Relaxed structures from a DFT study of Ni substituting for Ru at the Σ5 (210)[001] symmetric tilt grain boundary in CsCl-type RuAl

They can include metastable forms and reference structures, such as a clean host or a free molecule. Learned potentials proposed many of the starting structures, and made any amorphous part.

A periodic cell (Al102NiRu101, net moment 0.1 μB), relaxed in r2SCAN with the first 36 atoms held:
204
Lattice="8.9491 0 0 0 13.3405 0 0 0 23.1187" pbc="T T T"
Al 1.492 8.792 0.239
Al 4.475 8.792 0.239
Al 7.458 8.792 0.239
Ru 0 10.866 0.193
Ru 2.983 10.866 0.193
Ru 5.966 10.866 0.193
Al 1.492 2.019 0.323
Al 4.475 2.019 0.323
Al 7.458 2.019 0.323
Ru 0 4.009 0.529
Ru 2.983 4.009 0.529
Ru 5.966 4.009 0.529
Al 1.492 5.805 1.626
Al 4.475 5.805 1.626
Al 7.458 5.805 1.626
Al 1.492 12.457 1.63
Al 4.475 12.457 1.63
Al 7.458 12.457 1.63
Ru 0 7.885 1.984
Ru 2.983 7.885 1.984
Ru 5.966 7.885 1.984
Al 1.492 3.628 21.249
Al 4.475 3.628 21.249
Al 7.458 3.628 21.249
Ru 0 8.159 21.508
Ru 2.983 8.159 21.508
Ru 5.966 8.159 21.508
Ru 0 1.497 21.608
Ru 2.983 1.497 21.608
Ru 5.966 1.497 21.608
Al 1.492 12.789 22.153
Al 4.475 12.789 22.153
Al 7.458 12.789 22.153
Ru 1.492 6.187 22.344
Ru 4.475 6.187 22.344
Ru 7.458 6.187 22.344
Ru 0 1.171 2.057
Ru 2.983 1.169 2.055
Ru 5.966 1.169 2.055
Al 1.49 3.222 2.717
Al 4.475 3.221 2.716
Al 7.46 3.222 2.717
Al 1.493 9.857 2.746
Al 4.475 9.858 2.745
Al 7.457 9.858 2.745
Ru 0.001 5.172 3.467
Ru 2.983 5.171 3.47
Ru 5.966 5.171 3.47
Ru 0.001 11.797 3.463
Ru 2.983 11.797 3.464
Ru 5.966 11.797 3.464
Al 1.491 0.495 4.097
Al 4.475 0.495 4.097
Al 7.459 0.495 4.097
Al 1.491 7.203 4.065
Al 4.475 7.205 4.062
Al 7.458 7.203 4.065
Ru 0 2.494 4.714
Ru 2.982 2.494 4.71
Ru 5.968 2.494 4.71
Ru 0 9.168 4.731
Ru 2.986 9.168 4.736
Ru 5.965 9.168 4.737
Al 1.492 4.467 5.455
Al 4.475 4.463 5.453
Al 7.458 4.467 5.455
Al 1.49 11.111 5.523
Al 4.475 11.111 5.524
Al 7.46 11.111 5.522
Ru 0 6.512 6.066
Ru 2.987 6.511 6.062
Ru 5.962 6.512 6.062
Ru 0.001 13.136 6.08
Ru 2.983 13.136 6.078
Ru 5.968 13.136 6.078
Al 1.493 1.821 6.705
Al 4.475 1.82 6.7
Al 7.457 1.821 6.705
Al 1.496 8.496 6.72
Al 4.475 8.492 6.743
Al 7.453 8.495 6.721
Ru 2.984 3.798 7.444
Ru 5.965 3.799 7.444
Ru 0 3.805 7.453
Ru 0 10.401 7.551
Ru 2.982 10.403 7.552
Ru 5.968 10.403 7.551
Al 1.496 5.827 7.966
Al 4.476 5.834 7.979
Al 7.453 5.828 7.967
Al 1.492 12.481 8.038
Al 4.475 12.483 8.036
Al 7.458 12.482 8.038
Ru 0 1.168 8.734
Ru 2.985 1.166 8.725
Ru 5.966 1.166 8.725
Ru 0.001 7.777 8.823
Ru 2.966 7.777 8.862
Ru 5.982 7.778 8.866
Al 1.477 3.076 9.459
Al 4.476 3.078 9.462
Al 7.472 3.077 9.459
Al 1.482 9.718 9.674
Al 4.474 9.703 9.672
Al 7.469 9.717 9.674
Ni 0.001 5.154 9.843
Ru 2.962 5.159 9.945
Ru 5.989 5.161 9.946
Ru 2.986 11.839 10.047
Ru 5.964 11.838 10.047
Ru 0.001 11.844 10.053
Al 1.503 0.544 10.593
Al 7.447 0.543 10.594
Al 4.475 0.551 10.594
Ru 1.404 7.078 10.812
Ru 4.47 7.096 10.818
Ru 7.549 7.078 10.814
Ru 2.971 2.491 11.747
Ru 5.978 2.491 11.747
Ru 0 2.437 11.752
Al 4.475 4.542 11.787
Al 1.423 4.561 11.759
Al 7.527 4.561 11.759
Al 1.496 11.318 11.879
Al 4.475 11.308 11.877
Al 7.453 11.317 11.879
Ru 2.976 9.305 12.021
Ru 5.974 9.303 12.018
Ru 0.001 9.329 12.065
Al 1.494 0.872 13.191
Al 4.474 0.885 13.183
Al 7.455 0.872 13.191
Al 1.492 7.543 13.186
Al 4.475 7.538 13.185
Al 7.458 7.543 13.186
Ru 0 5.473 13.543
Ru 2.974 5.454 13.511
Ru 5.976 5.453 13.512
Ru 0 12.168 13.604
Ru 2.987 12.162 13.607
Ru 5.962 12.161 13.607
Al 1.495 3.477 14.27
Al 4.475 3.482 14.277
Al 7.455 3.476 14.27
Al 1.491 10.12 14.269
Al 4.475 10.114 14.265
Al 7.459 10.119 14.269
Ru 0 1.543 15.023
Ru 2.984 1.54 15.018
Ru 5.964 1.54 15.018
Ru 0.001 8.177 15.024
Ru 2.984 8.174 15.018
Ru 5.966 8.174 15.018
Al 1.497 6.136 15.61
Al 4.475 6.13 15.597
Al 7.453 6.136 15.61
Al 1.491 12.844 15.652
Al 4.475 12.845 15.653
Al 7.458 12.845 15.652
Ru 0.001 4.166 16.267
Ru 2.983 4.167 16.268
Ru 5.967 4.167 16.268
Ru 0 10.849 16.264
Ru 2.984 10.848 16.261
Ru 5.966 10.848 16.261
Al 1.494 8.88 17.008
Al 4.475 8.88 17.007
Al 7.456 8.88 17.008
Al 1.493 2.229 17.078
Al 4.475 2.228 17.078
Al 7.457 2.229 17.078
Ru 0 0.205 17.637
Ru 2.983 0.205 17.635
Ru 5.966 0.205 17.635
Ru 0.001 6.832 17.605
Ru 2.986 6.832 17.604
Ru 5.965 6.832 17.605
Al 1.492 4.843 18.253
Al 4.475 4.842 18.252
Al 7.459 4.843 18.252
Al 1.493 11.52 18.257
Al 4.475 11.52 18.256
Al 7.457 11.52 18.257
Ru 0.001 9.543 18.997
Ru 2.984 9.542 18.997
Ru 5.966 9.542 18.997
Ru 0.001 2.941 19.108
Ru 2.983 2.942 19.109
Ru 5.967 2.942 19.109
Al 1.492 7.516 19.522
Al 4.475 7.516 19.523
Al 7.458 7.516 19.522
Al 1.492 0.859 19.596
Al 4.475 0.859 19.596
Al 7.457 0.859 19.596
Ru 0.001 12.172 20.283
Ru 2.984 12.173 20.284
Ru 5.966 12.172 20.284
Ru 0 5.552 20.36
Ru 2.983 5.552 20.361
Ru 5.966 5.552 20.361
Al 1.492 10.256 21.02
Al 4.475 10.256 21.021
Al 7.458 10.256 21.02

A periodic cell (Al102NiRu101), relaxed in r2SCAN with the first 36 atoms held:
204
Lattice="8.9491 0 0 0 13.3405 0 0 0 23.1187" pbc="T T T"
Al 1.492 8.792 0.239
Al 4.475 8.792 0.239
Al 7.458 8.792 0.239
Ru 0 10.866 0.193
Ru 2.983 10.866 0.193
Ru 5.966 10.866 0.193
Al 1.492 2.019 0.323
Al 4.475 2.019 0.323
Al 7.458 2.019 0.323
Ru 0 4.009 0.529
Ru 2.983 4.009 0.529
Ru 5.966 4.009 0.529
Al 1.492 5.805 1.626
Al 4.475 5.805 1.626
Al 7.458 5.805 1.626
Al 1.492 12.457 1.63
Al 4.475 12.457 1.63
Al 7.458 12.457 1.63
Ru 0 7.885 1.984
Ru 2.983 7.885 1.984
Ru 5.966 7.885 1.984
Al 1.492 3.628 21.249
Al 4.475 3.628 21.249
Al 7.458 3.628 21.249
Ru 0 8.159 21.508
Ru 2.983 8.159 21.508
Ru 5.966 8.159 21.508
Ru 0 1.497 21.608
Ru 2.983 1.497 21.608
Ru 5.966 1.497 21.608
Al 1.492 12.789 22.153
Al 4.475 12.789 22.153
Al 7.458 12.789 22.153
Ru 1.492 6.187 22.344
Ru 4.475 6.187 22.344
Ru 7.458 6.187 22.344
Ru 0 1.168 2.053
Ru 2.983 1.168 2.052
Ru 5.967 1.168 2.052
Al 1.491 3.221 2.713
Al 4.475 3.221 2.713
Al 7.458 3.221 2.713
Al 1.492 9.862 2.739
Al 4.475 9.862 2.737
Al 7.458 9.862 2.739
Ru 0 5.171 3.466
Ru 2.983 5.17 3.465
Ru 5.966 5.17 3.466
Ru 0.001 11.799 3.465
Ru 2.984 11.799 3.465
Ru 5.966 11.799 3.465
Al 1.492 0.494 4.097
Al 4.475 0.497 4.091
Al 7.457 0.494 4.097
Al 1.492 7.206 4.058
Al 4.475 7.206 4.058
Al 7.457 7.206 4.058
Ru 0 2.493 4.704
Ru 2.983 2.493 4.704
Ru 5.967 2.493 4.704
Ru 0.001 9.173 4.725
Ru 2.985 9.175 4.726
Ru 5.965 9.174 4.727
Al 1.492 4.465 5.448
Al 4.475 4.465 5.449
Al 7.458 4.466 5.448
Al 1.494 11.113 5.525
Al 4.475 11.112 5.529
Al 7.457 11.113 5.525
Ru 0 6.514 6.051
Ru 2.984 6.513 6.052
Ru 5.965 6.513 6.052
Ru 0.001 13.135 6.079
Ru 2.991 13.137 6.079
Ru 5.959 13.137 6.079
Al 1.494 1.825 6.695
Al 4.475 1.829 6.696
Al 7.456 1.825 6.695
Al 1.496 8.499 6.704
Al 4.474 8.5 6.71
Al 7.453 8.499 6.704
Ru 0 3.803 7.434
Ru 2.982 3.806 7.436
Ru 5.967 3.806 7.436
Ru 0 10.392 7.553
Ru 2.985 10.404 7.564
Ru 5.965 10.404 7.564
Al 1.492 5.835 7.965
Al 4.474 5.833 7.966
Al 7.457 5.835 7.965
Al 1.516 12.49 8.029
Al 7.434 12.49 8.029
Al 4.475 12.477 8.067
Ru 0 1.169 8.713
Ru 2.987 1.177 8.721
Ru 5.963 1.177 8.721
Ru -0.001 7.804 8.805
Ru 2.984 7.798 8.818
Ru 5.965 7.798 8.817
Al 1.493 3.091 9.453
Al 4.475 3.094 9.456
Al 7.457 3.091 9.453
Al 1.506 9.719 9.716
Al 4.475 9.735 9.714
Al 7.444 9.719 9.716
Ru 0.001 5.182 9.94
Ru 2.983 5.191 9.945
Ru 5.968 5.191 9.945
Ru 0.001 11.842 9.986
Ru 2.964 11.856 10.095
Ru 5.986 11.856 10.095
Al 1.488 0.57 10.577
Al 4.475 0.56 10.586
Al 7.462 0.569 10.577
Ru 1.473 7.151 10.792
Ru 4.475 7.155 10.794
Ru 7.474 7.151 10.792
Ru -0.001 2.467 11.757
Ru 2.983 2.479 11.762
Ru 5.965 2.48 11.762
Al 4.475 4.549 11.793
Al 1.493 4.55 11.793
Al 7.457 4.551 11.792
Al 4.475 11.345 11.908
Al 1.391 11.385 11.918
Al 7.559 11.385 11.918
Ru 0 9.334 12.091
Ru 2.96 9.387 12.108
Ru 5.99 9.387 12.109
Al 1.471 0.86 13.174
Al 4.475 0.868 13.184
Al 7.476 0.86 13.174
Al 1.507 7.538 13.187
Al 7.443 7.538 13.187
Al 4.475 7.564 13.178
Ru 0 5.458 13.535
Ru 2.986 5.457 13.539
Ru 5.963 5.457 13.538
Ru 2.931 12.174 13.611
Ru 6.018 12.174 13.61
Ni 0 12.145 13.792
Al 1.492 3.467 14.279
Al 4.475 3.466 14.284
Al 7.457 3.467 14.279
Al 1.503 10.103 14.288
Al 4.475 10.121 14.281
Al 7.447 10.103 14.288
Ru -0.001 1.506 15.01
Ru 2.975 1.527 15.008
Ru 5.973 1.527 15.008
Ru 0 8.178 15.018
Ru 2.988 8.165 15.032
Ru 5.961 8.165 15.032
Al 1.488 6.129 15.613
Al 4.475 6.127 15.612
Al 7.461 6.129 15.613
Al 1.509 12.847 15.7
Al 4.475 12.845 15.661
Al 7.44 12.846 15.7
Ru 0 4.151 16.267
Ru 2.983 4.162 16.273
Ru 5.967 4.162 16.273
Ru 0 10.843 16.27
Ru 2.98 10.848 16.268
Ru 5.97 10.848 16.268
Al 1.495 8.871 17.013
Al 4.475 8.878 17.017
Al 7.455 8.871 17.012
Al 1.497 2.22 17.078
Al 4.475 2.224 17.069
Al 7.452 2.221 17.078
Ru 0 0.204 17.64
Ru 0 6.825 17.606
Ru 2.984 6.825 17.61
Ru 5.966 6.825 17.61
Ru 2.991 0.204 17.651
Ru 5.958 0.204 17.651
Al 1.49 4.837 18.253
Al 4.475 4.838 18.255
Al 7.46 4.837 18.253
Al 1.495 11.518 18.268
Al 4.475 11.511 18.264
Al 7.455 11.518 18.268
Ru 0 9.534 19.004
Ru 2.981 9.537 19.004
Ru 5.969 9.537 19.004
Ru 0.001 2.939 19.108
Ru 2.984 2.94 19.11
Ru 5.966 2.94 19.11
Al 1.492 7.511 19.524
Al 4.475 7.513 19.525
Al 7.458 7.511 19.524
Al 1.491 0.858 19.6
Al 4.475 0.861 19.606
Al 7.458 0.858 19.6
Ru 0 12.171 20.288
Ru 2.984 12.172 20.289
Ru 5.966 12.171 20.289
Ru 2.983 5.55 20.362
Ru 5.967 5.55 20.363
Ru 0 5.551 20.361
Al 1.491 10.256 21.023
Al 4.475 10.255 21.021
Al 7.459 10.256 21.023

A periodic cell (Al102NiRu101), relaxed in r2SCAN with the first 36 atoms held:
204
Lattice="8.9491 0 0 0 13.3405 0 0 0 23.1187" pbc="T T T"
Al 1.492 8.792 0.239
Al 4.475 8.792 0.239
Al 7.458 8.792 0.239
Ru 0 10.866 0.193
Ru 2.983 10.866 0.193
Ru 5.966 10.866 0.193
Al 1.492 2.019 0.323
Al 4.475 2.019 0.323
Al 7.458 2.019 0.323
Ru 0 4.009 0.529
Ru 2.983 4.009 0.529
Ru 5.966 4.009 0.529
Al 1.492 5.805 1.626
Al 4.475 5.805 1.626
Al 7.458 5.805 1.626
Al 1.492 12.457 1.63
Al 4.475 12.457 1.63
Al 7.458 12.457 1.63
Ru 0 7.885 1.984
Ru 2.983 7.885 1.984
Ru 5.966 7.885 1.984
Al 1.492 3.628 21.249
Al 4.475 3.628 21.249
Al 7.458 3.628 21.249
Ru 0 8.159 21.508
Ru 2.983 8.159 21.508
Ru 5.966 8.159 21.508
Ru 0 1.497 21.608
Ru 2.983 1.497 21.608
Ru 5.966 1.497 21.608
Al 1.492 12.789 22.153
Al 4.475 12.789 22.153
Al 7.458 12.789 22.153
Ru 1.492 6.187 22.344
Ru 4.475 6.187 22.344
Ru 7.458 6.187 22.344
Ru 0.001 1.17 2.055
Ru 2.983 1.17 2.055
Ru 5.966 1.171 2.055
Al 1.492 3.223 2.718
Al 4.474 3.223 2.717
Al 7.459 3.223 2.716
Al 1.492 9.861 2.74
Al 4.477 9.856 2.751
Al 7.456 9.856 2.751
Ru 0 5.174 3.471
Ru 2.984 5.174 3.471
Ru 5.966 5.174 3.471
Ru 0 11.799 3.463
Ru 2.984 11.799 3.463
Ru 5.966 11.8 3.465
Al 1.492 0.5 4.096
Al 4.474 0.499 4.096
Al 7.459 0.498 4.096
Al 1.492 7.207 4.062
Al 4.475 7.207 4.067
Al 7.458 7.207 4.067
Ru 2.985 2.499 4.714
Ru 5.967 2.497 4.711
Ru 8.948 2.499 4.714
Ru 0.006 9.173 4.736
Ru 2.978 9.172 4.736
Ru 5.966 9.17 4.744
Al 1.492 4.467 5.46
Al 4.473 4.472 5.457
Al 7.46 4.472 5.457
Al 1.492 11.123 5.519
Al 4.475 11.118 5.52
Al 7.458 11.118 5.52
Ru 0.006 6.516 6.063
Ru 2.977 6.515 6.063
Ru 5.966 6.521 6.071
Ru 0 13.146 6.079
Ru 2.984 13.147 6.079
Ru 5.966 13.142 6.079
Al 1.492 1.832 6.705
Al 4.473 1.829 6.707
Al 7.459 1.829 6.707
Al 4.44 8.5 6.73
Al 7.492 8.5 6.729
Al 1.492 8.505 6.75
Ru 5.966 3.807 7.444
Ru 0.001 3.809 7.45
Ru 2.982 3.81 7.45
Ru 2.985 10.431 7.541
Ru 8.948 10.431 7.541
Ru 5.966 10.396 7.554
Al 1.492 5.845 7.994
Al 4.458 5.832 7.974
Al 7.475 5.832 7.974
Al 1.492 12.49 8.038
Al 4.48 12.496 8.04
Al 7.453 12.496 8.04
Ru 0.005 1.172 8.73
Ru 2.979 1.172 8.73
Ru 5.966 1.183 8.732
Ru 5.967 7.797 8.783
Ru 2.984 7.789 8.885
Ru 8.948 7.789 8.885
Al 1.492 3.102 9.473
Al 4.441 3.086 9.467
Al 7.492 3.086 9.467
Al 1.492 9.721 9.646
Al 4.473 9.723 9.669
Al 7.46 9.722 9.669
Ru 5.967 5.131 9.925
Ru 0.004 5.215 9.977
Ru 2.98 5.216 9.977
Ru 0 11.848 10.049
Ru 2.984 11.848 10.049
Ru 5.966 11.846 10.05
Al 1.492 0.551 10.598
Al 4.473 0.552 10.594
Al 7.46 0.551 10.594
Ni 1.49 7.139 10.816
Ru 4.598 7.129 10.789
Ru 7.336 7.128 10.789
Ru 0.003 2.462 11.771
Ru 2.979 2.463 11.771
Ru 5.965 2.468 11.759
Al 4.472 4.532 11.794
Al 7.46 4.531 11.794
Al 1.491 4.553 11.799
Al 1.491 11.294 11.871
Al 4.469 11.303 11.878
Al 7.463 11.303 11.878
Ru 0.003 9.279 11.979
Ru 2.979 9.279 11.98
Ru 5.966 9.32 12.087
Al 1.491 7.504 13.128
Al 1.491 0.858 13.193
Al 4.473 0.862 13.189
Al 7.457 0.862 13.189
Al 4.471 7.533 13.181
Al 7.461 7.534 13.181
Ru 2.986 5.44 13.543
Ru 8.946 5.44 13.543
Ru 5.966 5.462 13.52
Ru 0.003 12.146 13.606
Ru 2.979 12.146 13.606
Ru 5.966 12.153 13.605
Al 1.492 3.456 14.278
Al 4.481 3.463 14.286
Al 7.451 3.463 14.286
Al 1.491 10.097 14.255
Al 4.475 10.104 14.266
Al 7.457 10.104 14.266
Ru 2.984 1.525 15.022
Ru 5.965 1.526 15.021
Ru 8.947 1.526 15.022
Ru 0.009 8.159 14.999
Ru 2.973 8.159 14.999
Ru 5.966 8.165 15.019
Al 1.492 6.128 15.608
Al 4.475 6.13 15.611
Al 7.457 6.13 15.611
Al 1.491 12.832 15.655
Al 4.474 12.831 15.653
Al 7.457 12.831 15.653
Ru 0.001 4.159 16.27
Ru 2.983 4.159 16.27
Ru 5.966 4.163 16.272
Ru 0.001 10.835 16.256
Ru 2.982 10.836 16.256
Ru 5.966 10.837 16.262
Al 1.492 8.869 16.999
Al 4.47 8.869 17
Al 7.463 8.868 16.999
Al 1.491 2.221 17.079
Al 4.475 2.222 17.079
Al 7.457 2.222 17.079
Ru -0.001 0.197 17.636
Ru 2.983 0.197 17.636
Ru 5.966 0.198 17.635
Ru 0.001 6.828 17.605
Ru 2.983 6.827 17.605
Ru 5.966 6.826 17.606
Al 1.492 4.838 18.253
Al 4.473 4.838 18.254
Al 7.46 4.838 18.254
Al 1.491 11.512 18.254
Al 4.473 11.513 18.255
Al 7.459 11.513 18.255
Ru 0 9.537 18.993
Ru 2.983 9.537 18.993
Ru 5.966 9.537 18.993
Ru 0.001 2.937 19.108
Ru 2.983 2.937 19.108
Ru 5.967 2.938 19.11
Al 1.492 7.513 19.523
Al 4.475 7.514 19.523
Al 7.458 7.514 19.523
Al 1.491 0.854 19.596
Al 4.475 0.855 19.596
Al 7.458 0.855 19.596
Ru 0 12.169 20.284
Ru 2.983 12.169 20.284
Ru 5.966 12.17 20.283
Ru 0 5.551 20.361
Ru 2.983 5.551 20.36
Ru 5.966 5.55 20.361
Al 1.492 10.254 21.018
Al 4.475 10.254 21.017
Al 7.458 10.254 21.018

A periodic cell (Al102NiRu101), relaxed in r2SCAN with the first 36 atoms held:
204
Lattice="8.9491 0 0 0 13.3405 0 0 0 23.1187" pbc="T T T"
Al 1.492 8.792 0.239
Al 4.475 8.792 0.239
Al 7.458 8.792 0.239
Ru 0 10.866 0.193
Ru 2.983 10.866 0.193
Ru 5.966 10.866 0.193
Al 1.492 2.019 0.323
Al 4.475 2.019 0.323
Al 7.458 2.019 0.323
Ru 0 4.009 0.529
Ru 2.983 4.009 0.529
Ru 5.966 4.009 0.529
Al 1.492 5.805 1.626
Al 4.475 5.805 1.626
Al 7.458 5.805 1.626
Al 1.492 12.457 1.63
Al 4.475 12.457 1.63
Al 7.458 12.457 1.63
Ru 0 7.885 1.984
Ru 2.983 7.885 1.984
Ru 5.966 7.885 1.984
Al 1.492 3.628 21.249
Al 4.475 3.628 21.249
Al 7.458 3.628 21.249
Ru 0 8.159 21.508
Ru 2.983 8.159 21.508
Ru 5.966 8.159 21.508
Ru 0 1.497 21.608
Ru 2.983 1.497 21.608
Ru 5.966 1.497 21.608
Al 1.492 12.789 22.153
Al 4.475 12.789 22.153
Al 7.458 12.789 22.153
Ru 1.492 6.187 22.344
Ru 4.475 6.187 22.344
Ru 7.458 6.187 22.344
Ru 0 1.169 2.053
Ru 2.983 1.17 2.056
Ru 5.966 1.17 2.056
Al 1.49 3.222 2.717
Al 4.475 3.222 2.717
Al 7.46 3.222 2.717
Al 1.492 9.864 2.733
Al 4.475 9.865 2.731
Al 7.458 9.864 2.733
Ru 0.001 5.172 3.469
Ru 2.983 5.172 3.468
Ru 5.966 5.172 3.469
Ru 0.001 11.8 3.461
Ru 2.984 11.801 3.463
Ru 5.966 11.801 3.463
Al 1.49 0.494 4.099
Al 4.475 0.494 4.099
Al 7.46 0.494 4.099
Al 1.496 7.207 4.059
Al 4.475 7.205 4.061
Al 7.454 7.207 4.059
Ru 0 2.49 4.711
Ru 2.984 2.493 4.711
Ru 5.966 2.493 4.711
Ru 0.001 9.174 4.717
Ru 2.986 9.177 4.718
Ru 5.964 9.177 4.717
Al 1.492 4.461 5.453
Al 4.475 4.465 5.452
Al 7.457 4.461 5.453
Al 1.493 11.116 5.518
Al 4.475 11.118 5.524
Al 7.457 11.116 5.518
Ru 0 6.511 6.056
Ru 2.983 6.516 6.061
Ru 5.966 6.515 6.061
Ru 0 13.138 6.085
Ru 2.982 13.138 6.084
Ru 5.968 13.138 6.084
Al 1.491 1.824 6.705
Al 4.475 1.821 6.702
Al 7.459 1.824 6.705
Al 1.489 8.502 6.685
Al 4.475 8.502 6.697
Al 7.46 8.502 6.684
Ru 0 3.799 7.442
Ru 2.989 3.802 7.444
Ru 5.96 3.802 7.444
Ru 0 10.389 7.545
Ru 2.979 10.395 7.552
Ru 5.971 10.395 7.552
Al 1.498 5.813 7.96
Al 4.475 5.828 7.98
Al 7.451 5.813 7.96
Al 1.488 12.483 8.043
Al 4.475 12.485 8.041
Al 7.461 12.483 8.043
Ru 0 1.175 8.736
Ru 2.985 1.178 8.73
Ru 5.964 1.178 8.73
Ni -0.001 7.759 8.653
Ru 2.966 7.803 8.81
Ru 5.984 7.803 8.809
Al 1.498 3.099 9.465
Al 4.475 3.115 9.471
Al 7.451 3.099 9.465
Al 1.459 9.715 9.659
Al 4.475 9.732 9.676
Al 7.491 9.715 9.66
Ru 0.001 5.217 9.93
Ru 2.966 5.221 9.965
Ru 5.985 5.221 9.964
Ru 2.982 11.846 10.05
Ru 5.968 11.846 10.05
Ru 0 11.84 10.055
Al 1.496 0.558 10.595
Al 4.475 0.56 10.595
Al 7.453 0.559 10.595
Ru 1.367 7.246 10.724
Ru 7.581 7.246 10.724
Ru 4.475 7.191 10.78
Ru -0.001 2.487 11.753
Ru 2.981 2.491 11.766
Ru 5.967 2.491 11.767
Al 1.481 4.572 11.8
Al 4.475 4.572 11.795
Al 7.468 4.572 11.8
Al 1.491 11.318 11.882
Al 4.475 11.32 11.883
Al 7.458 11.318 11.882
Ru -0.001 9.299 12.082
Ru 2.977 9.33 12.091
Ru 5.971 9.33 12.091
Al 1.487 0.876 13.188
Al 4.474 0.874 13.188
Al 7.46 0.876 13.188
Al 1.51 7.507 13.164
Al 4.474 7.526 13.183
Al 7.438 7.506 13.164
Ru 0 5.447 13.56
Ru 2.986 5.444 13.553
Ru 5.963 5.444 13.554
Ru 0 12.162 13.613
Ru 2.982 12.165 13.611
Ru 5.967 12.165 13.611
Al 1.495 3.467 14.287
Al 4.475 3.463 14.283
Al 7.454 3.467 14.287
Al 1.495 10.113 14.277
Al 4.474 10.113 14.269
Al 7.453 10.113 14.277
Ru -0.001 1.536 15.025
Ru 2.982 1.533 15.022
Ru 5.966 1.533 15.022
Ru 0 8.163 15.004
Ru 2.982 8.164 15.018
Ru 5.967 8.164 15.018
Al 1.493 6.136 15.621
Al 4.475 6.134 15.623
Al 7.457 6.136 15.621
Al 1.492 12.839 15.656
Al 4.474 12.838 15.654
Al 7.457 12.839 15.656
Ru 0 4.163 16.279
Ru 2.984 4.162 16.278
Ru 5.966 4.162 16.278
Ru 0 10.842 16.263
Ru 2.984 10.842 16.265
Ru 5.965 10.842 16.265
Al 1.488 8.871 17.001
Al 4.475 8.872 17.005
Al 7.461 8.871 17.001
Al 1.492 2.225 17.082
Al 4.475 2.224 17.081
Al 7.457 2.225 17.082
Ru 0 0.201 17.637
Ru 2.983 0.2 17.638
Ru 5.965 0.201 17.638
Ru 0 6.828 17.61
Ru 2.984 6.829 17.614
Ru 5.966 6.828 17.614
Al 1.492 4.838 18.259
Al 4.475 4.838 18.259
Al 7.458 4.838 18.259
Al 1.491 11.516 18.258
Al 4.475 11.516 18.259
Al 7.458 11.516 18.258
Ru 0 9.539 18.995
Ru 2.982 9.539 18.995
Ru 5.968 9.539 18.995
Ru 0.001 2.938 19.111
Ru 2.984 2.938 19.112
Ru 5.966 2.938 19.112
Al 1.491 7.516 19.526
Al 4.475 7.517 19.527
Al 7.458 7.516 19.526
Al 1.491 0.855 19.597
Al 4.475 0.855 19.597
Al 7.458 0.856 19.597
Ru 0 12.171 20.285
Ru 2.983 12.171 20.285
Ru 5.966 12.171 20.285
Ru 0 5.552 20.362
Ru 2.984 5.551 20.363
Ru 5.966 5.551 20.363
Al 1.491 10.254 21.019
Al 4.475 10.254 21.017
Al 7.458 10.254 21.019
